* MoNb2C (Cmcm): SG4 density of states within about 0.2 eV of the Fermi level 0.681 states/eV per atom
* CGaTi₂ MAX phase, uniaxially strained by -2.4% along [0001]: LDA density of states within about 0.2 eV of the Fermi level 0.358 states/eV per atom